{"formula": "elemental silicon", "case": "Au_Si, charge +1, spin 1, about Cs symmetry, nucleus: Si with 3 Si at 2.34 to 2.35 Å and 1 Au at 2.44 Å, 2.44 Å from the atom with the most spin", "xc": "HSE06", "remark": "the ground state is unsure", "net spin on the atom (in its Voronoi cell) [electrons]": 0.282, "net s spin on the atom (in its PAW sphere) [electrons]": 0.012, "net p spin on the atom (in its PAW sphere) [electrons]": 0.107, "net d spin on the atom (in its PAW sphere) [electrons]": 0.004}